DFT results

DFT-LDA run on (116)-oriented In3Rh4Sc surface in #139 finished: work function = 4.56 eV
r²SCAN run on Mg2RhSi2 in C2/m, (10-1) surface finished: work function = 4.18 eV